Calculated properties

Crystal; Symmetry; Case; Method; Remark; Result
carbon; #227; in shear on (110) along [1-10], other stresses relaxed; r2SCAN meta-GGA; "this method missed its lab check; another distortion may set in much earlier"; "theoretical shear strength at the first true-stress peak 139.4 GPa; ratio of ideal shear strength to shear modulus 0.280"
Al2O3(0001) (α phase, clean surface); -; Zr atom (bonded to 4 N, and to 3 O of the surface) of intact adsorbed Zr(NMe2)4, coverage 0.73 per nm²; r2SCAN+rVV10; -; "distance from Zr to its nearest bonded N neighbour 2.11 Å; maximum Zr–N bond length 2.35 Å; d_min(Zr_ads–O_surf) 2.37 Å; longest Zr–O(surf) bond length 2.40 Å; vertical offset Δz from the highest non-H atom of the pre-adsorption surface 1.8 Å"
amorphous In-Ga-Zn-O (In:Ga:Zn = 3:1:1); -; "In atom (bonded to 4 O; to 5 O without the defect; 2.70 Å from the defect) at an O vacancy (charge +2; the missing O was bonded to 3 In and 1 Ga; nearest metals Ga at 2.1 Å, In at 2.5 Å, In at 2.5 Å, In at 2.7 Å and In at 3.3 Å)"; r2SCAN meta-GGA; "such values missed their lab check, which had only other elements; a learned potential made the glass"; "¹¹⁵In quadrupolar coupling constant C_Q 263 MHz; EFG tensor asymmetry 0.40"
wurtzite-structure AlN containing 4.17 at.% strontium and 4.17 at.% titanium relative to total cations; -; stress-free, one quasi-random Al44Sr2Ti2N48 cell; r2SCAN+rVV10; -; "effective number of nearest neighbors of N 3.8; average bond length of N 1.898 Å"
isolated Ni adatom on Rh(111); -; unreacted with the surface; DFT (PBEsol); the same calculation in r2SCAN+rVV10 missed its lab check; −E_ads, relative to the free atom (positive for stable adsorption) 4.30 eV
gas-phase dissociative electron attachment e⁻ + SeMe(vinyl) → SeMe⁻ + C2H3; -; -; CCSD(T)//ωB97X-D3(BJ); not checked against measurements; thermodynamic threshold (T = 0 K) 1.39 eV
Si(100)-(2×1), with one Cl on each dimer atom; -; "N atom (in C4H12N2Sn; bonded to 2 C and Sn; N-C 1.45 Å, N-Sn 2.02 Å) of reacted Sn(NMe2)4 (split into C4H12Cl2N2Sn (with Cl2 from the slab, with no bond to the surface) and 2 × C2H6N (on Si)), coverage 0.85 per nm²"; r2SCAN on r2SCAN+rVV10 geometries; other products may be lower; "ground-state QTAIM charge of N -1.29 e; Bader charge on core-ionised N, counting the hole's positive charge -1.19 e; screening electrons gained by the adsorbate with the core hole (Bader count, which overstates charge transfer) 0.27"
reaction Ru(acac)2(CO)2* → Ru(CH3C(O)CHC(CH2)O)(acac)(CO)2* + H* on Ru(0001); -; acac: acetylacetonate; optB88-vdW//rev-vdW-DF2; the same calculation in rev-vdW-DF2 missed its lab check; "activation energy from the adsorbed reactant 0.07 eV; apparent activation energy relative to the gas-phase reactant -2.69 eV"
a-InGaZnO4 (cooling rate 3 K/ps); -; "In atom (with a share of the trapped electrons; neighbours O at 2.10, 2.21, 2.22 and 2.24 Å; nearest metal In at 2.80 Å; 4.08 Å from the defect) at interstitial H (charge -1; as a hydroxyl; nearest metals Ga at 2.4 Å, Ga at 2.5 Å, Zn at 2.5 Å, Ga at 2.6 Å and In at 2.7 Å)"; r2SCAN meta-GGA; "such values missed their lab check, which had only other elements; a learned potential made the glass; metals trap two of the electrons, and in HSE06 such forms are almost never as stable as charge +1; includes a lasting rearrangement of the glass; the sign means little, as η is near 1"; "¹¹⁵In quadrupolar coupling constant C_Q -237 MHz; EFG tensor asymmetry 0.94"
loss of one Cl atom from adsorbed MoCl2 to the Mo(110) surface, leaving MoCl* and Cl*, at a nitrogen precoverage of 7.1 atoms per nm²; -; 1.12 nm² cell; harmonic transition-state theory on r2SCAN+rVV10//rev-vdW-DF2; "the same calculation in rev-vdW-DF2 missed its lab check on clean surfaces' barriers; the layer rearranges into a higher form than its reference, and a lower one may exist; the saddle has no imaginary mode on a rigid slab"; "log10(k_1/s⁻¹), forward step, T = 200 °C 12.4; log10(k_1/s⁻¹), forward step, T = 300 °C 12.4; log10(k_1/s⁻¹), forward step, T = 400 °C 12.4; base-10 logarithm of the per-site reverse rate constant in s⁻¹ at 300 °C and unit coverages 10.6"
clean (110) facet of W; -; "reaction nPrCOOH → C4H7O* + O* + H* (in which further bonds part too; nPrCOOH = butanoic acid), 1.13 nm² cell"; r2SCAN+rVV10; -; "O–H separation at the saddle point for the bond that breaks 1.23 Å; TS imaginary frequency (lower bound) 1372 cm-1; zero-point energy difference between the transition state and the separated reactants -0.22 eV"
Cu(111) with adsorbed SiH2Cl; -; -; r2SCAN+rVV10//rev-vdW-DF2; the same calculation in rev-vdW-DF2 missed its lab check; formation energy relative to SiH4(g), HCl(g) and H2(g) -1.70 eV
amorphous In-Ga-Zn oxide (In:Ga:Zn = 1:3:2); -; Ga atom (bonded to 4 O at 1.80 to 1.93 Å), defect-free, quenched sample 2; LAK on r2SCAN geometries; "such values missed their lab check; a learned potential made the glass"; ⁷¹Ga quadrupole coupling constant (C_Q) 27.3 MHz
h-BN; P63/mmc; vacancy of N, at the measured lattice, charge 0, spin 1/2, about Cs symmetry, nucleus: B with 2 N at 1.44 Å, with the most spin; DD-PBE0 on HSE06 geometries; -; "a_iso(¹¹B) 273 MHz; A_dip(¹¹B) (A∥ = A_iso + 2A_dip) 20.3 MHz; ¹¹B nuclear quadrupole coupling eQV_zz/h 3.28 MHz; Voronoi atomic spin population ρ 0.370 electrons"
amorphous In-Ga-Zn-O (In:Ga:Zn = 1:1:4); -; "Ga atom (neighbours O at 1.84, 1.84 and 1.84 Å; H at 1.65 Å; nearest metal Zn at 3.09 Å; 1.65 Å from the defect) at an O vacancy holding one H (charge -1; as H on metal; the missing O was bonded to 2 Ga and 1 Zn; nearest metals Ga at 1.8 Å, Zn at 1.9 Å, Ga at 2.7 Å, Ga at 3.1 Å and Ga at 3.4 Å)"; r2SCAN ΔSCF; "not checked against measurements; a learned potential made the glass; it may ionize in a larger cell; metals trap two of the electrons, and in HSE06 such forms are almost never as stable as charge +1; without the cell's charged background, about 0.2 eV higher per unit of positive charge"; Ga 2p BE shift vs. mean Ga BE of the defect-free film -0.12 eV
an isolated pair of neutral Ni and As atoms; -; lowest electronic state found; scalar-relativistic r2SCAN; -; "highest occupied molecular orbital (HOMO) energy at r = 0.25 Å -6.26 eV; highest occupied molecular orbital (HOMO) energy at r = 0.3 Å -6.38 eV; highest occupied molecular orbital (HOMO) energy at r = 0.35 Å -3.78 eV; highest occupied molecular orbital (HOMO) energy at r = 0.4 Å -2.89 eV; highest occupied molecular orbital (HOMO) energy at r = 0.45 Å -2.92 eV; highest occupied molecular orbital (HOMO) energy at r = 0.5 Å -3.42 eV"